- monoclinic BiVO4 (C2/c): DFT (PBE) (remark: doubtful) heat of formation -1.75 eV/atom
- BrCN3Y2 (Cmmm): DFT (LDA) (remark: doubtful: it includes the strain energy of another functional's geometry) heat of formation -1.59 eV/atom
- Al3C5Ta3 (Cm): revTPSS (remark: doubtful: it includes the strain energy of another functional's geometry) heat of formation -0.21 eV/atom
- Cd3MgS4 (P21/m): DFT (PBEsol) heat of formation -0.76 eV/atom
- Hf3Zr3Al2N2 (Amm2): DFT (PBE) (remark: doubtful: it includes the strain energy of another functional's geometry) heat of formation -0.98 eV/atom
- NbVCO (R3m): DFT (PBEsol) heat of formation -1.27 eV/atom
- HfHgO3 (R32): DFT (PBEsol) heat of formation -2.21 eV/atom
- Cd4MgTe5 (Imm2): MACE-MPA-0 (machine-learned potential) heat of formation -0.57 eV/atom
- GaSBr (Pmmn), sheet, 1 layer: PBE+D3(BJ) heat of formation -0.75 eV/atom
- γ-gallium monoselenide (R3m), free-standing 2D crystal, 1 layer: r2SCAN+D4 (remark: doubtful: it includes the strain energy of another functional's geometry) heat of formation -0.64 eV/atom
- MgSnO3 (magnesium metastannate) (C2/m): DFT (PBE) heat of formation -2.03 eV/atom
- Cd4Se2STe (Pm): DFT (LDA) heat of formation -0.51 eV/atom